Q: What does r²SCAN give for a free-standing [100] NW (diameter 0.81 nm) of OsSi (Pm-3m) (12 atoms per unit cell, composition Os6Si6) (remark: magnetic here, unlike the bulk, perhaps spuriously; functionals differ widely on its moments; its moments gain little, and may vanish with more k-points)?
A: The density of states at the Fermi level is 0.698 states/(eV atom).

Task: estimate the r2SCAN+rVV10 on rev-vdW-DF2 geometries result for an ordered monolayer of the carboxylic acid C8H8O2 (R-COOH → RCOO* + ½ H2, R = benzyl) on bare Au(111) surface (remark: not checked against measurements; without the herringbone reconstruction; a small difference, which magnifies errors).
Answer: reaction energy per added molecule (on going from 3.43 to 3.92 per nm², negative if favourable) -0.1 eV and reaction energy per added molecule (on going from 3.92 to 4.58 per nm², negative if favourable) 0.5 eV

Task: estimate the r2SCAN+rVV10 result for antipolar orthorhombic (Pbca) ZrO2 with Mg on 6.25% of the cation sites and compensating vacancies on 3.12% of the O sites (clamped to the polar phase's (001) plane at +2% biaxial strain, in its own lowest orientation, one quasi-random Zr30Mg2O62 cell) (remark: not checked against measurements).
Answer: calculated band gap (counting any defect levels) 4.02 eV

Q: What does spin-polarized r2SCAN+rVV10 on geometries relaxed without spin give for a shorted capacitor of wurtzite Al0.67Sc0.33N (0001) between Pt(111) electrodes (8 cation planes thick, ordered alloy with zigzag chains of the rarer cation, fcc Pt strained to fit the film, abrupt single-domain model, polarized from bottom to top, with one added N atom in the bottom electrode, one per 55 Å², neutral cell) (remark: not checked against measurements)?
A: The formation energy of the added N (relative to N2 at 0 K, uncorrected) is 0.93 eV.

Task: estimate the GGA-PBEsol result for wurtzite AlN with 33.3% Y on the cation sublattice ((0001) epitaxial film, 0% biaxial strain, alloy modeled by one Al32Y16N48 SQS, polarization reversal of 48 formula units along the lowest path found without constraints) (remark: not checked against measurements).
Answer: switching barrier 29.4 meV per formula unit

Task: estimate the rev-vdW-DF2//r2SCAN+rVV10 result for the reaction HfBr4* → Hf vacancy + HfBr4(g) at a top Hf atom (originally bonded to 6 F; already out on the surface, 6.3 Å from its lattice site) on fluorinated monoclinic HfO2(-111), with 18.3 F per nm² (in a rebuilt form of the surface, 1.31 nm² cell) (remark: not checked against measurements; a state may be metastable; the surface has many rebuilt forms, and lower ones may exist; the surface is metastable, as it has a lower form).
Answer: desorption energy of the etch product 1.79 eV

Q: What does GGA-PBEsol give for polar Pca2₁ ZrO2 with cation-site Gd and anion-site F fractions of 12.5% and 6.25% respectively (zero stress, single Zr28Gd4O60F4 SQS, homogeneous polarization switching via the tetragonal phase) (remark: the same calculation in r2SCAN+rVV10 missed its lab check; the tetragonal structure is distorted; real films switch at far lower fields)?
A: The intrinsic coercive field from the path's steepest slope (forward) is 13.1 MV/cm and the intrinsic coercive field from the path's steepest slope (backward) is 7.8 MV/cm.

Q: What does r2SCAN with half a core hole give for an O atom (neighbours Ga at 1.85 Å (which has 4 O), Ga at 1.88 Å (4 O), In at 2.20 Å (5 O)) in non-crystalline In–Ga–Zn oxide with [In]:[Ga]:[Zn] = 3:2:1 (undefected host, quenched structure no. 6, broadening width 1 eV, energies corrected to reproduce the experimental peak in ZnO) (remark: such values missed their lab check; a learned potential made the glass)?
A: The onset of the O K-edge absorption (where the cross-section reaches 0.25 Mb) is 532.38 eV, the centroid of the O K-edge absorption (over 528 to 548 eV) is 538.96 eV, the peak energy of the O K-edge absorption (1st of 2 peaks) is 536.2 eV and the peak energy of the O K-edge absorption (2nd of 2 peaks) is 545.0 eV.